Compound; Symmetry; Case; Theory; Remark; ¹³C isotropic hyperfine parameter a_iso [MHz]; ¹³C anisotropic hyperfine parameter b (A∥ = a + 2b) [MHz]
4H-SiC; P63mc; B on C's site next to interstitial O, 4H polytype, charge +2, spin 1/2, on the quasi-cubic site of C, about Cs symmetry, nucleus: C with 4 Si at 1.85 to 1.90 Å, 2.87 Å from the atom with the most spin, mean of 2 alike; r²SCAN on HSE06 geometries; in a test radical the isotropic part was over 25% off the all-electron value; 7.71; 5.15